Computed values

hydroxylated MgO(111), with 13.1 bridging OH per nm², etch step *Mg + *OH + HCl(g) → *Mg-Cl + H2O(g) (HCl turning OH into H2O), 0.91 nm² supercell by r2SCAN+rVV10 (remark: the saddle covers only a later part of the step; the saddle may be that of another motion) -> Mg-Cl distance at the transition state (a bond that the reaction forms) 3.93 Å, O-H distance at the transition state (a bond that the reaction forms) 0.99 Å, scissile Cl–H bond length in the transition structure 2.10 Å, O-Mg distance at the transition state (a bond that the reaction breaks, shortest of 3) 3.64 Å, O-Mg distance at the transition state (a bond that the reaction breaks, longest of 3) 4.76 Å